Simulation summary

Compound	Symmetry	Case	Functional	Remark	Result
the reaction Ir(Cp)* + H* → Ir* + CpH* on Ir(100)	-	-	RPBE//rev-vdW-DF2	only an estimate, as no saddle converged	activation barrier from the separately adsorbed reactants 2.54 eV
Co(CO)3(NO)* → Co(CO)2(NO)* + CO* on C2H5-precovered (3.3 nm⁻²) Al/Co-terminated CoAl(110)	-	0.91 nm² of surface per periodic cell	harmonic transition-state theory on r²SCAN+rVV10//rev-vdW-DF2	the same calculation in rev-vdW-DF2 missed its lab check on clean surfaces' barriers; the saddle has no imaginary mode on a rigid slab; the slab's lower magnetic state isn't used; may be too fast, as any rise to the separated fragments isn't counted; further bonds break past the saddle	log10 of the reaction probability per collision from the gas (300 °C, if the layer doesn't block it) 0.0
amorphous In-Zn-O with In:Zn = 1:5	-	O atom (bonded to 4 Zn; 2.27 Å from the defect) at interstitial H (charge +1; as a hydroxyl; nearest metals Zn at 2.4 Å, Zn at 2.4 Å, Zn at 2.6 Å, Zn at 2.6 Å and In at 2.7 Å)	HSE06 on r²SCAN geometries	such values missed their lab check; a learned potential made the glass	quadrupole coupling C_Q of ¹⁷O 2.30 MHz
ZrSiO4	I41/amd	La on Zr's site next to interstitial H, charge 0, C1 symmetry	PBEsol at r²SCAN's lattice	-	bond length H-O (at the defect, 96-site cell, one k-point) 1.027 Å; distance H···O (to the nearest acceptor that the defect's H faces, 96-site cell, one k-point) 1.7 Å
t-Hf0.5Zr0.5O2 (space group P42/nmc) co-doped with 6.25% Gd and 3.12% Ge on cation sites plus 1.56% compensating V_O per O site	-	fully relaxed, single Zr15Hf14Gd2GeO63 SQS	DFT-HSE06	not checked against measurements	mean optical permittivity 4.53
tetragonal strontium titanate	#140	substitutional Mo on the Ti site (Mo_Ti), M_tot = 1 μ_B at q = +1, M_tot = 2 μ_B at q = 0	HISS	depends on the cell's size; may include a distortion of the host itself; from an extrapolated curve; such barriers missed their lab check, and real ones can be far lower	classical capture barrier from the configuration-coordinate curves (hole capture at charge 0) 1.03 eV
MgZn7Se8	#216	N in an interstitial position (N_i), alloy with ordered site occupancies	r²SCAN with HSE06 band edges	a lower state may be missing	zero phonon line (hole capture at charge -1) 1.70 eV; relaxation energy (hole capture at charge -1) 0.79 eV; mean phonon energy (hole capture at charge -1) 26 meV; classical barrier to nonradiative capture (hole capture at charge -1) 0.26 eV; emission width at 300 K (hole capture at charge -1) 0.50 eV
SiO2(101) (α-cristobalite, 4.9 single silanols/nm²)	-	band of the O-H stretch of hydrogen-bonded OH bonded to Ge (the lower in wavenumber of 2 such; one mode per cell) at the reacting site after the step Ge-O-H* + Hf(NMe2)4 → Ge-O-Hf(NMe2)3* + HNMe2 (earlier: GeCl4 binds at O-H and loses Cl as HCl, then H2O replaces the grafted group's Cl with OH, releasing HCl (three times)), cell covering 1.6 square nanometres	rev-vdW-DF2	not checked against measurements; the product may have lower forms	infrared intensity (per cell, field normal to the surface) 140 km/mol
H-terminated Ge(100)-(2×1), one H per dimer atom	-	etch step (*Ge)2(*GeH)GeI + I(g) → (*Ge)(*GeH)GeI2 + *Ge• (I• breaking the Ge-Ge back bond), simulation cell with a 1.28 nm² cross-section parallel to the surface	r²SCAN+rVV10	without the halogen atom's spin-orbit coupling	zero-point correction to the adsorption energy before reaction 0.01 eV
amorphous In-Zn oxide (In:Zn = 1:1)	-	interstitial H (charge 0; as H on metal; nearest metals Zn at 1.7 Å, Zn at 1.8 Å, In at 3.0 Å, In at 3.1 Å and Zn at 3.2 Å)	DFT-HSE06	not checked against measurements; a learned potential made the glass; the structure isn't a minimum in HSE06	energy relative to the mean of the two neighbouring charge states (positive if this form is never stable, counting only the hydride at -1) 2.16 eV
beta-silicon nitride	-	Ge–Ge defect pair (Ge_Si–Ge_Si), charge -1, spin 1/2, about C1 symmetry, nucleus: Si with 4 N at 1.73 to 1.74 Å, 4.51 Å from the atom with the most spin	PBEsol on HSE06 geometries	this charge is never the stable one; the isotropic part lacks core polarization	isotropic ²⁹Si hyperfine coupling a -25.5 MHz; axial ²⁹Si hyperfine coupling b (A∥ = a + 2b) -0.90 MHz
non-crystalline In–Ga–Zn oxide with [In]:[Ga]:[Zn] = 1:1:2	-	H atom (neighbours Ga at 1.52 Å (which has 3 O), Zn at 2.08 Å (4 O); nearest O at 2.22 and 2.39 Å) at an O vacancy with one H 3.7 Å away (charge -1; as H on metal; the missing O was bonded to 2 Ga and 1 Zn; the metals nearest to the vacant site are Zn at 1.4 Å, In at 1.9 Å, Zn at 2.3 Å, Ga at 3.0 Å and Zn at 3.3 Å)	DFT-r2SCAN	such values missed their lab check, which had only other elements; a learned potential made the glass; metals trap two of the electrons, and in HSE06 such forms are almost never as stable as charge +1	quadrupole coupling C_Q of ²H 0.087 MHz; field-gradient asymmetry η 0.20
N on As's site with added H near the interface of Al2O3 on As-terminated In0.5Ga0.5As(001)	-	3.8 Å into the In0.5Ga0.5As from its upper (001) interface with Al2O3, arsenic-terminated (interface 1)	DFT-HSE06	one site in one model	net spin moment (charge state -1) 0.00 μB
hexagonal lanthanum oxide	-	Hf–vacancy defect pair (Hf_La–Va_O), energetically preferred configuration in each charge state	DD-r²SCAN	not checked against measurements	relaxation volume (charge +2, Fermi level at the valence band top) -8.2 Å³; relaxation volume (charge +2, Fermi level at the conduction band bottom) -7.3 Å³
vanadium nitride	#187	migration of the Rh interstitial	DFT-r2SCAN	-	Bader charge of Rh (in the lowest state) -0.20 e; magnetic moment of Rh (in the lowest state) 0 μB; relaxation volume (in the lowest state) 23.8 Å³; shortest Rh-N distance (in the lowest state) 1.84 Å; shortest Rh-V distance (in the lowest state) 2.17 Å
Rh(CH2CHCH2)(CH2CHCH) adsorbed on Al/Rh-terminated RhAl(110) precovered with 3.0 I per nm²	-	1.01 nm² cell	r²SCAN+rVV10//rev-vdW-DF2	the same calculation in rev-vdW-DF2 missed its lab check on clean surfaces	formation energy (against Rh(s), CH4(g) and H2(g)) 5.81 eV; change in adsorption energy from the clean surface (positive if weaker) 0.31 eV